Computed values

formula & space group & case & functional & E_vac − E_CBM [eV] \\
\hline
Y(SeO₃)F(100) & #11 & outermost layer F, subsurface Se, from the bulk band edges & r2SCAN & 3.4 \\